Q: What does LDA give for the neutral Mo vacancy in 2H-molybdenum disulfide (No. 194) (24-atom cell) (remark: doubtful: the moment doesn't fit the electron count, so bands are partly filled on this k-mesh)?
A: The net spin moment of the cell is 1.621 μB and the largest spin moment on one atom is 0.178 μB.

Q: What does PBEsol give for KLiZnS2 (No. 119)?
A: The volume is 20.0 Å³/atom.

Q: What does PBE+D3(BJ) give for a sheet of BiSbSTe2 (R3m) (2 layers) (remark: doubtful)?
A: The ionization potential is 5.92 eV.

Task: estimate the LDA result for an isolated sheet of rhombohedral tungsten disulfide (1 layer).
Answer: electron affinity 4.02 eV

Task: estimate the PBEsol result for the (11-20) surface of CaZn2P2 (P-3m1) (6.0 Å film).
Answer: electron affinity 3.55 eV

Q: What does PBE give for ordered Mg0.25Zn0.75O (No. 38)?
A: The lattice constant a is 3.295 Å, the lattice constant b is 7.928 Å and the lattice constant c is 7.903 Å.

Q: What does r2SCAN+rVV10 give for an isolated sheet of CdMnCl4 (No. 10) (2 layers)?
A: The electron affinity is 3.86 eV.

Q: What does r2SCAN give for the ordered In0.25Ga0.5Al0.25P (0 1 0) surface (No. 8) (7.8 Å film)?
A: The surface energy is 0.75 J/m2.

Q: What does PBE give for the neutral In vacancy (next to 1 As and 3 P) in ordered InP0.5As0.5 (No. 160) (28-atom cell)?
A: The mean outward shift of the defect site's first shell of neighbours is -0.120 Å and the largest shift of a host atom is 0.289 Å.

Task: estimate the MEAM (force field) result for copper.
Answer: longitudinal speed of sound in a polycrystal 4.856 km/s, transverse speed of sound in a polycrystal 2.399 km/s and elastic Debye temperature 352.3 K
Measurements on it find a longitudinal speed of sound of 4.6 km/s (plate (bulk) velocity), a transverse speed of sound of 2.27 km/s (approximate) and a Debye temperature of 315 K (3-layer polytype, calorimetric, fitted where Cm = half of 3R).

Q: What does MACE-MPA-0 (machine-learned potential) give for the neutral Hf vacancy in ordered Hf0.5Ti0.5O2 (No. 4) (24-atom cell, from the pure elements)?
A: The formation energy is 14.86 eV.

Task: estimate the PET-OMat-S (machine-learned potential) result for the dinickel germanide (10-10) surface (No. 194) (7.0 Å film).
Answer: surface energy 1.59 J/m2

Task: estimate the WC result for the TaW2Mo (0 0 1) surface (No. 15) (9.0 Å film).
Answer: work function 4.46 eV

Task: estimate the HSE03 result for a Ga substitutional on In in In2GeSiO7 (No. 8) (1 in 8).
Answer: calculated widest gap near the Fermi level 3.753 eV and calculated gap between filled and empty levels 3.753 eV

Task: estimate the r2SCAN result for LuCoGa5 (P4/mmm).
Answer: density of states within about 0.4 eV of the Fermi level 0.283 states/eV per atom

Task: estimate the PBE+D3 result for an In substitutional on Sn in AuCuSnBi (No. 156) (1 in 9) (remark: doubtful: it includes the strain energy of another functional's geometry).
Answer: substitution energy -0.20 eV

Q: What does r2SCAN+D3(BJ) give for ScHO2 (No. 36)?
A: The lattice constant a is 3.249 Å, the lattice constant b is 12.78 Å and the lattice constant c is 4.033 Å.

Q: What does revPBE+D3(BJ)+U give for LiCuInGaO4 (No. 156) (remark: doubtful: the cell and its end members may not have kept one structure)?
A: The energy of mixing from Cu2InGaO4 and Li2InGaO4 in the P-3m1 structure is 0.153 meV/atom.

Q: What does rev-vdW-DF2 give for the neutral Se vacancy in WSeTe (No. 164) (24-atom cell, from the pure elements)?
A: The formation energy is 3.39 eV.

Q: What does vdW-DF give for a neutral Y antisite on the Sc site in YSc2Al3N6 (No. 12) (36-atom cell, from the pure elements) (remark: doubtful: it includes the strain energy of another functional's geometry)?
A: The formation energy is 1.60 eV.

Task: estimate the vdW-DF-cx result for the nickel (0 0 1) surface (5.3 Å film).
Answer: work function 5.05 eV
Measurements on the (001) surface of Ni (Fm-3m) find a work function of 5.22 eV ((001) face).

Task: estimate the LAK result for Co substituting for Cr in ThCr4Al8 (I4/mmm) (25% Co).
Answer: density of states within about 0.4 eV of the Fermi level 0.412 states/eV per atom, spin polarisation near the Fermi level -9.21 %, net spin moment of the cell 6.584 μB and largest spin moment on one atom 2.999 μB

Task: estimate the optB86b-vdW result for the PdAg3 (1 0 0) surface (No. 58) (10.0 Å film).
Answer: work function 4.79 eV

Q: What does PBE give for the (010) surface of In5P3As2 (Cm) (8.6 Å film)?
A: The surface energy is 0.51 J/m2.

Task: estimate the PBEsol result for the RuIr (0001) surface (No. 164) (8.6 Å film).
Answer: work function 5.53 eV

Task: estimate the PBEsol result for BaSrRuO4 (No. 107).
Answer: volume 14.1 Å³/atom

Q: What does LDA give for the FeRu (1 1 0) surface (No. 123) (9.1 Å film) (remark: doubtful: it includes the strain energy of another functional's geometry)?
A: The surface energy is 3.63 J/m2.

Task: estimate the r2SCAN result for the (010) surface of MgCd2S3 (Imm2) (12.2 Å film).
Answer: surface energy 0.48 J/m2

Q: What does SevenNet-l3i5 (machine-learned potential) give for the neutral Al vacancy in C15 CaAl2 (No. 227) (24-atom cell, Al-rich)?
A: The formation energy is 1.01 eV.

Task: estimate the PBEsol result for K2TlLi3I3Br3 (No. 8).
Answer: static dielectric constant 14.1

Q: What does HSE06@PBE give for the ordered Si0.5Ge0.5 (0 0 1) surface (No. 51) (22.4 Å film, hydrogen-capped)?
A: The calculated smallest direct gap is 1.284 eV.

Task: estimate the PBE result for the ZrTi2N3 (0 0 1) surface (No. 71) (9.3 Å film).
Answer: mean distance to the nearest neighbour 2.104 Å, distance between the film's outermost nuclei 7.726 Å and shortest distance between two atoms 2.033 Å